[DFT-r2SCAN] CuPd2Te2 [Ibam]: absorptive part of the interband relative permittivity at 3 eV = 11, absorptive part of the interband relative permittivity at 5 eV = 6.3